According to PBEsol+DMFT, molybdenum monophosphide (space group P6₃/mmc, No. 194) has a long-time d-shell moment in the paramagnet (maximum over sites) of 0.098 μB, an instantaneous d-shell moment (maximum over sites) of 1.724 μB and a mass enhancement factor of 1.107.
According to PBEsol+DMFT, FeGe₃La (space group I4mm, No. 107) (-0.75% biaxial strain in the (001) plane) has a long-time d-shell moment in the paramagnet (maximum over sites) of 0.246 μB, an instantaneous d-shell moment (maximum over sites) of 1.718 μB and a mass enhancement factor of 1.269.
According to PBEsol+DMFT, NbS₄W (space group P6̄m2, No. 187) has a long-time d-shell moment in the paramagnet (maximum over sites) of 0.218 μB, an instantaneous d-shell moment (maximum over sites) of 1.689 μB and a mass enhancement factor of 1.137.
According to PBEsol+DMFT, AgB₆Nb₂ (space group P6/mmm, No. 191) (on the lattice of MgNb2B6) has a long-time d-shell moment in the paramagnet (maximum over sites) of 0.051 μB, an instantaneous d-shell moment (maximum over sites) of 1.675 μB and a mass enhancement factor of 1.052.
At the PBEsol+DMFT level, AlB2-type titanium diboride (space group P6/mmm, No. 191) shows a long-time d-shell moment in the paramagnet (maximum over sites) of 0.000 μB, an instantaneous d-shell moment (maximum over sites) of 1.553 μB and a mass enhancement factor of 1.085.
According to PBEsol+DMFT, Fe₃Ge₂MnNi₂ (space group Fmmm, No. 69) has a long-time d-shell moment in the paramagnet (maximum over sites) of 3.085 μB and an instantaneous d-shell moment (maximum over sites) of 3.343 μB.
According to PBEsol+DMFT, AgBa₃Cu₂O₆ (space group C2/m, No. 12) has a long-time d-shell moment in the paramagnet (maximum over sites) of 0.043 μB, an instantaneous d-shell moment (maximum over sites) of 0.528 μB and a mass enhancement factor of 1.032.
At the PBEsol+DMFT level, AgCl₆MnSc (space group P312, No. 149) shows a long-time d-shell moment in the paramagnet (maximum over sites) of 4.865 μB and an instantaneous d-shell moment (maximum over sites) of 4.879 μB.